Formula  Functional  Result
R-3m NaInS2(10-14) on P-43m Cu3VSe4(100)  r2SCAN+rVV10 with HSE06 band edges  valence band offset of NaInS2 with respect to Cu3VSe4 -0.646 eV
cubic cadmium sulfide (110)/perovskite calcium stannate (001) heterostructure  r2SCAN+rVV10 with HSE06 band edges  valence band offset of CdS with respect to CaSnO3 1.24 eV; conduction band offset of CdS with respect to CaSnO3 -0.854 eV
cubic strontium sulfide (100)/orthorhombic LaOS(110) heterostructure, fit 2  r2SCAN+rVV10 with HSE06 band edges  valence band offset of SrS with respect to LaOS -0.974 eV; conduction band offset of SrS with respect to LaOS -0.0706 eV
rhombohedral LiRhO2(0001)/cubic magnesium sulfide (100) heterostructure  r2SCAN+rVV10 with HSE06 band edges  valence band offset of LiRhO2 with respect to MgS 0.765 eV; conduction band offset of LiRhO2 with respect to MgS 0.313 eV
α-Cr2O3(01-12)/tetragonal copper indium diselenide (101) heterostructure  r2SCAN+rVV10 with HSE06 band edges  valence band offset of Cr2O3 with respect to CuInSe2 -1.67 eV; conduction band offset of Cr2O3 with respect to CuInSe2 2.14 eV
rock-salt potassium hydride (100)/cubic silicon(100) heterostructure  r2SCAN+rVV10 with HSE06 band edges  valence band offset of KH with respect to Si -3.61 eV; conduction band offset of KH with respect to Si -0.222 eV
P4/mbm RbAlF4(001) on I41/a CaWO4(001)  r2SCAN+rVV10 with HSE06 band edges  valence band offset of RbAlF4 with respect to CaWO4 0.511 eV; conduction band offset of RbAlF4 with respect to CaWO4 4.59 eV
cubic rubidium iodide (100)/cubic gallium arsenide (110) heterostructure  r2SCAN+rVV10 with HSE06 band edges  valence band offset of RbI with respect to GaAs -1.52 eV; conduction band offset of RbI with respect to GaAs 1.78 eV